zinc-blende cadmium sulphide [F-43m], point defect Bi_{S} / r²SCAN (remark: the spin is unsure) / local moment on the Bi atom (charge 0, in its PAW sphere) 0.42 μB